Simulation summary

Crystal, Space group, Method, Static dielectric constant κ
Ca₄O₁₃Sc₆, "I-43m, #217", PBEsol, 7.0